First-principles data

According to r2SCAN+rVV10, the reaction Ru(tmm)(CO)3 → Ru(tmm)(CO)2* + CO* (Ru(tmm)(CO)3 = tricarbonyl(trimethylenemethane)ruthenium) at a full inhibitor layer of butanoic acid (bound by nPrCOOH → C4H7O2* + ½ H2; 6.3 per nm²) on bare Ru(0001) (1.57 nm² cell) (remark: not checked against measurements; a surface atom is drawn up, over an unknown barrier; the inhibitors move aside, over an unknown barrier; the top may be a constrained point on the way into the layer) has a transition-state energy relative to the separated reactants of 6.80 eV and a change in transition-state energy on inhibition, inhibited minus uninhibited, most favourable site on each surface of 10.74 eV.
According to rev-vdW-DF2//r2SCAN+rVV10, the reaction [C4H9S]* + GaCl3 → Cl* + [C4H9S]GaCl2 at a full inhibitor layer of butanethiol (bound by BuSH → C4H9S* + ½ H2; 5.6 per nm²) on clean TiN(100) surface (1.78 nm² cell) (remark: not checked against measurements; from a constrained structure, not a true saddle; the reference layer relaxed to a lower form; the top may be a constrained point on the way into the layer) has a transition-state energy relative to the separated reactants of 1.19 eV.